Simulation summary

Cu2HgSiSeS2Te [Cm], -1% axial strain in the [100] direction
functional: TPSSh
theoretical band gap: 1.00 eV